formula; space group; case; theory; remark; result
the gas-phase dissociative electron attachment e⁻ + Rh(NH2)(OAc)2 → Rh(NH2)(OAc) + OAc⁻; -; -; B2GP-PLYP-D3(BJ)//ωB97X-D3(BJ); not checked against measurements; Eth (thermochemical, 0 K) 0.13 eV
wurtzite AlN; P63mc; N monovacancy adjacent to a H interstitial, charge -1, spin 1/2, about C1 symmetry, nucleus: Al with 1 H at 1.65 Å and 3 N at 1.94 to 1.96 Å, 3.08 Å from the atom with the most spin, mean of 2 alike; r2SCAN on HSE06 geometries; -; "quadrupole coupling constant CQ(²⁷Al) 8.23 MHz; Voronoi atomic spin population ρ 0.118 electrons"
gas-phase reaction CoCp2 + Si(OH)4 → Co(OSi(OH)3)Cp + CpH; -; "second reactant: a molecular model of a silanol, in a model with no Si-H; surface modeled: silica"; ωB97X-D3(BJ); -; "ΔSr(T = 298 K, P = 1 bar) 44.2 J/(mol K); zero-point vibrational energy contribution to the heat of reaction -0.5 kJ/mol"
OH on Se's site in free-standing monolayer 1T-ZrSe2; -; -; r2SCAN+rVV10; "depends on the cell's size; one charge is never the lowest in HSE06 (negative U); such values missed their lab check"; "acceptor ionization energy (0/1-) 0.68 eV; trap depth Ec − Et (0/1-) 0.16 eV; vacuum-referenced (0/-1) charge transition level -5.31 eV"
Sn-O cleavage by aqueous HO2⁻ (O-O bond preserved) in a Sn(OH)3-OSn(OH)3 cluster representing SnO2; -; 3 added explicit waters, c(etchant) = 1 mol/L, via initial addition of the new group to the metal; PBE0-D3(BJ)/SMD//B3LYP-D4; "this method missed its lab check; the change with temperature is unreliable; the metal has fewer neighbors than in many solids, so may react far more easily than its film; the metal may hold too few waters; ωB97M-V's barriers on metals are below measured ones; forms with a further bridge, which can be much lower, were left out"; decadic logarithm of the Eyring–Polanyi rate per bond in s⁻¹ at 80 °C with etchant at 1 mol dm⁻³ 7.5
hexagonal La2O3; P-3m1; vacancy of O, on the O site with 6 La neighbours at a mean 2.73 Å, net spin 1 μB at charge +1 and 0 μB at charge 0; HISS; -; "generalized coordinate change ΔQ, charge states +1/0 2.09 amu^½ Å; maximum displacement of any atom between the q = +1 and q = 0 geometries 0.08 Å"
adsorbed Al(N(CH3)2)2F on the Al-terminated (110) surface of γ-TiAl; -; -; rev-vdW-DF2; this method missed its lab check; "Ead (negative = bound) -2.91 eV; E_form (ref. Al(s), CH4(g), NH3(g), HF(g), H2(g)) -0.94 eV"
an O vacancy near the interface of amorphous SiO2 on amorphous InGaZnO4; -; 0.3 Å into the amorphous SiO2 from interface 1, at a site bonded to 1 In + 1 Si + 1 Zn; HISS; "one site in one model; a nearby site is lower; a lower state of another sort isn't counted; not converged with the cell's size; the same calculation in HSE06 missed its lab check"; effective electron correlation energy, U_eff, of the defect in charge state +1 -0.61 eV
Cu(111) (A1)/Ru(0001) (A3) interphase boundary containing 6.8 C atoms nm⁻²; -; listed bottom to top, common cell with 13:12 surface unit cells, peak strain 1.4%, successive crystals' close-packed directions rotated 16°; DFT (PBEsol); "the same calculation in r2SCAN missed its lab check; an idealized interface"; smallest work of separation among the possible fracture planes 3.12 J/m^2
non-crystalline In-Ga oxide of metal composition In:Ga = 2:1; -; "O atom (bonded to 3 In and 1 Ga; 3.16 Å from the defect) at interstitial H (charge -1; as H on metal; nearest metals In at 1.9 Å, Ga at 2.4 Å, In at 2.6 Å, Ga at 2.9 Å and In at 3.0 Å)"; HSE06 on r2SCAN geometries; "such values missed their lab check; a learned potential made the glass; usually not the lowest form at this charge"; ¹⁷O quadrupole coupling constant (C_Q) -3.95 MHz
gas-phase ion-pair formation e⁻ + AsH2(OiPr) → AsH(OiPr)⁺ + H⁻ + e⁻; -; -; PBE0-D3(BJ)//ωB97X-D3(BJ); not checked against measurements; Eth (thermochemical, 0 K) 9.97 eV
low-density amorphous InGaZnO4 (5.53 g/cm³); -; "Zn atom (bonded to 4 O; 3.22 Å from the defect) at an O vacancy holding one H (charge +1; as H on metal; the missing O was bonded to 2 In and 1 Ga; nearest metals Ga at 2.0 Å, In at 2.1 Å, In at 2.7 Å, Ga at 3.0 Å and Zn at 3.3 Å)"; r2SCAN meta-GGA; "such values missed their lab check; a learned potential made the glass; the sign means little, as η is near 1"; "⁶⁷Zn quadrupole coupling constant (C_Q) -18.0 MHz; η (EFG) 0.91"